DFT results

* sapphire (Al2O3), La-for-Al substitution neighboring a Cl-for-O substitution (LaAl–ClO), charge +1, atom: Al with 5 O at 1.78 to 2.01 Å and 1 Cl at 2.14 Å, 2.1 Å from the defect: r²SCAN Bader charge of Al (ground state) 2.49 e, change in the Bader charge of Al (from the perfect crystal) -0.02 e
* AlN(0001) with 3/4 ML of F (1 ML = one per top-layer Al atom), surface Al atom (bonded to F and 3 N; 1.7 Å below the adsorbate-free surface's top heavy atom) beside intact adsorbed InMe3, coverage = 1.00/nm2: r²SCAN on r²SCAN+rVV10 geometries (remark: the slab has an unscreened polarization field; partly dissociated, with a bond stretched by over 18%; at best metastable, as a reacted form is lower; a bond of the surface opens) Bader charge of Al (ground state) 2.43 e, Bader charge of Al (with the core hole, counting its charge) 2.78 e